Formula; Case; Theory; Force pulling the O back (at 4.78 fs) [eV/Å]; Force pulling the O back (at 9.93 fs) [eV/Å]; Force pulling the O back (at 14.83 fs) [eV/Å]; Force pulling the O back (at 21.88 fs) [eV/Å]; Force pulling the O back (at 30.25 fs) [eV/Å]; Force pulling the O back (at 38.07 fs) [eV/Å]
fluorinated bixbyite Y2O3(111) with 3.1 bridging F per nm²; recoil ejection of O from the surface, O sitting 0.55 Å below the top atom, 3-fold coordinated to substrate Y, one run after a 10.79 eV kick straight out along the normal, lateral cell area 1.94 nm², 0 K; r²SCAN molecular dynamics; 2.98; 4.66; 4.64; 2.62; 1.31; 1.06